Calculated properties

| Formula | Symmetry | System | Theory | Remark | Result |
|---|---|---|---|---|---|
| ZrO2:Ti (12.5 cat%) in the monoclinic P21/c phase | - | εxx = εyy = 0% referred to the polar phase's (001) plane, this phase's own lowest-energy orientation, one SQS realization, Zr28Ti4O64 | r2SCAN+rVV10 | - | theoretical density 5.729 g cm⁻³; effective phonon frequency of the polar modes 332 cm^-1 |
| amorphous In-Ga-Zn oxide (In:Ga:Zn = 3:1:2) | - | O atom (bonded to 2 In and 1 Zn; to 2 In, 1 Ga and 1 Zn without the defect; 2.34 Å from the defect) at an O vacancy holding one H (charge -1; as H on metal; the missing O was bonded to 3 In and 1 Zn; nearest metals Zn at 1.7 Å, In at 2.1 Å, In at 2.4 Å, In at 2.5 Å and In at 3.5 Å) | LAK on r2SCAN geometries | such values missed their lab check; a learned potential made the glass; it may ionize in a larger cell; metals trap two of the electrons, and in HSE06 such forms are almost never as stable as charge +1 | ¹⁷O quadrupolar coupling constant C_Q -2.40 MHz |
| amorphous HfO2 with 6.7×10¹⁴ OH/cm² | - | (cyclopentadienyl)tris(dimethylamido)hafnium adsorbed on a full inhibitor layer of bis(dimethylamino)dimethylsilane (bound by SiMe2(NMe2)2 + H* → SiC4H12N* + C2H7N; 1.7 per nm²), at a gas pressure of 10 Pa, in a 1.19 nm² simulation cell | transition-state theory on r2SCAN+rVV10 | not checked against measurements; one patch of a glass that a learned potential made; with estimated vibrations | log10 of the equilibrium fractional coverage of the molecular (non-dissociated) precursor state at 250 °C, ignoring its reactions -8.5 |
| gas-phase dissociation ZrCpF2⁻ → ZrCpF⁻ + F | - | - | ωB97M-V//ωB97X-D3(BJ) | not checked against measurements; a ground state's spin is unsure | dissociation energy at 0 K 6.71 eV |
| gaseous NiHF | - | name: fluorohydridonickel | ωB97M-V//ωB97X-D3(BJ) | - | weight of Ni-centered 3d orbitals in the relaxed anion's excess-electron orbital 71 %; weight of Ni-centered 4s orbitals in the relaxed anion's excess-electron orbital 25 %; rms radius of the anion orbital holding the extra electron after geometry relaxation 1.2 Å |
| TaAs | I41md | free-standing 0.59 nm thick (001) film, asymmetric slab of 4 atomic layers, Ta-terminated top surface | r2SCAN | this method missed its lab check on elements' work functions; magnetic here, unlike the bulk, perhaps spuriously | average work function of the top and bottom surfaces 4.40 eV |
| amorphous In-Ga-Zn oxide (In:Ga:Zn = 2:2:1) | - | O atom (bonded to 1 In, 1 Ga and 2 Zn; 3.64 Å from the defect) at interstitial H (charge -1; as H on metal; nearest metals Zn at 1.9 Å, In at 1.9 Å, In at 2.1 Å, In at 3.2 Å and In at 3.3 Å) | r2SCAN | such values missed their lab check; a learned potential made the glass; usually not the lowest form at this charge | ¹⁷O quadrupolar coupling constant C_Q 4.32 MHz; η (EFG) 0.52 |
| sinoite (Si2N2O) | - | Co-on-Si substitution, minimum-energy configuration at every charge state | HSE06 | the supercell may bias an open shell's anisotropy; not checked against measurements | strain derivative of the formation energy in charge state 0 under tensile biaxial strain in the (001) plane -105 meV/%; strain coefficient of the formation energy for uniaxial stress along [100], tension positive, charge state q = 0 -51 meV/% |